First-principles data

Formula; Symmetry; Theory; Remark; Mixing enthalpy with respect to Pm3̄m LiAg and Pm3̄m CaAg [meV atom⁻¹]
Li₂CaAg₃; P3̄m1, #164; PET-OMat-S (machine-learned potential); doubtful: the cell and its end members may not have kept one structure; 21.4